DFT results

Q: What does rev-vdW-DF2 give for Si-terminated PtSi(011) with adsorbed cyclo[C(CH)CHCHCHCH] (axes b < a < c)?
A: The nearest-neighbour C_ads–Si_surf distance is 1.85 Å, the nearest-neighbour C_ads–Pt_surf distance is 2.44 Å and the largest C-C bond length inside the adsorbate is 1.51 Å.

Q: What does rev-vdW-DF2 give for adsorbed HCO on Ni/Si-terminated NiSi(111)?
A: The nearest-neighbour C_ads–Si_surf distance is 1.94 Å, the nearest-neighbour O_ads–Si_surf distance is 1.70 Å, the r(C–H) within the adsorbate is 1.10 Å and the r(C–O) within the adsorbate is 1.44 Å.

Q: What does rev-vdW-DF2 give for CHCHCHC adsorbate on NbSi2(10-12), Si-terminated?
A: The nearest-neighbour C_ads–Si_surf distance is 1.84 Å, the nearest-neighbour C_ads–Nb_surf distance is 2.33 Å, the largest C-C bond length inside the adsorbate is 1.47 Å and the r(C–H) within the adsorbate is 1.10 Å.

Task: estimate the rev-vdW-DF2 result for CH2C(CH2)NCHC adsorbed on Si-terminated NiSi2(111).
Answer: nearest-neighbour C_ads–Si_surf distance 1.80 Å, nearest-neighbour C_ads–Ni_surf distance 1.99 Å, nearest-neighbour N_ads–Si_surf distance 1.96 Å, largest C-C bond length inside the adsorbate 1.47 Å and largest C-N bond length inside the adsorbate 1.45 Å

Q: What does rev-vdW-DF2 give for CH3CH2CH on the Si-terminated (111) surface of C54-phase TiSi2?
A: The nearest-neighbour C_ads–Si_surf distance is 1.89 Å, the nearest-neighbour C_ads–Ti_surf distance is 2.41 Å, the nearest-neighbour H_ads–Ti_surf distance is 2.02 Å, the largest C-H bond length inside the adsorbate is 1.14 Å and the largest C-C bond length inside the adsorbate is 1.54 Å.

Q: What does rev-vdW-DF2 give for CHCHCHCHCH adsorbed on Si-terminated TaSi2(10-12)?
A: The nearest-neighbour C_ads–Si_surf distance is 1.86 Å, the nearest-neighbour C_ads–Ta_surf distance is 2.38 Å and the largest C-C bond length inside the adsorbate is 1.45 Å.

Q: What does rev-vdW-DF2 give for CH2C(CH2)NH2 adsorbed on Si-terminated CoSi2(111)?
A: The nearest-neighbour C_ads–Si_surf distance is 2.03 Å, the internal C-C bond length of the adsorbate is 1.46 Å and the r(C–N) within the adsorbate is 1.33 Å.

Task: estimate the rev-vdW-DF2 result for surface-bound HCN on (10-11)-oriented hexagonal MoSi2 with silicon termination.
Answer: nearest-neighbour C_ads–Si_surf distance 1.86 Å, nearest-neighbour C_ads–Mo_surf distance 2.28 Å, nearest-neighbour N_ads–Si_surf distance 1.80 Å, nearest-neighbour N_ads–Mo_surf distance 2.23 Å, r(C–H) within the adsorbate 1.10 Å and r(C–N) within the adsorbate 1.39 Å

Q: What does rev-vdW-DF2 give for CH3CHCHC on CsCl-structured RuSi(110), mixed Ru/Si termination?
A: The nearest-neighbour C_ads–Si_surf distance is 1.83 Å, the nearest-neighbour C_ads–Ru_surf distance is 2.06 Å, the largest C-C bond length inside the adsorbate is 1.50 Å and the largest C-H bond length inside the adsorbate is 1.10 Å.

Task: estimate the r2SCAN+rVV10 result for HCOOH on a clean silicon (100) surface, p(2×2) reconstruction with asymmetric (buckled) dimers (0.85 intact molecules per nm²) (remark: at best metastable, as a reacted form is lower in r2SCAN+rVV10).
Answer: shortest interfacial C-Si bond, adsorbate C to substrate Si 2.00 Å, shortest interfacial O-Si bond, adsorbate O to substrate Si 1.68 Å, largest Δr(C–O) upon adsorption 0.273 Å, largest Δr(C–H) upon adsorption -0.006 Å and largest Δr(O–H) upon adsorption 0.000 Å

Q: What does r2SCAN+rVV10 give for 1,3-dimethylimidazol-2-ylidene adsorbed on dried amorphous SiO2, with strained, exposed Si and 1.4 free OH per nm² (coverage 0.69 per nm², intact) (remark: one small patch, and a learned potential made the glass; the surface is metastable, as it has a lower form)?
A: The shortest interfacial C-Si bond, adsorbate C to substrate Si is 1.91 Å and the largest Δr(C–N) upon adsorption is -0.017 Å.

Task: estimate the rev-vdW-DF2 result for adsorbed CH on Co/Si-terminated CoSi(100).
Answer: nearest-neighbour C_ads–Si_surf distance 1.82 Å, nearest-neighbour C_ads–Co_surf distance 2.14 Å and r(C–H) within the adsorbate 1.09 Å